L21 Fe2NbAl was studied in r2SCAN, where its electronic permittivity equals 31.6, its ionic permittivity equals 25.9, its refractive index equals 5.62, its birefringence equals 0.000, its reflectance below the gap equals 0.487 and its electronic polarisability equals 11.0 Å³ per formula unit.
Within HSE06 + SOC, electrons in ThNiSn (space group F-43m) is found to have a Seebeck coefficient at 300 K (doping 1e+18 per cm³) of -368 μV/K, a Seebeck coefficient at 300 K (doping 1e+19 per cm³) of -331 μV/K, a Seebeck coefficient at 300 K (doping 1e+20 per cm³) of -155 μV/K and a Seebeck coefficient at 300 K (doping 1e+21 per cm³) of -40 μV/K.